{"compound": "Sr2ZnSn3 intermetallic", "space_group": "P63/mmc", "method": "r²SCAN", "net spin moment [μB/atom]": 0.00}
{"compound": "Cd8Cu16RuS16Sn7Te16", "space_group": "Fmm2", "method": "r2SCAN+rVV10", "net spin moment [μB/atom]": 0.00}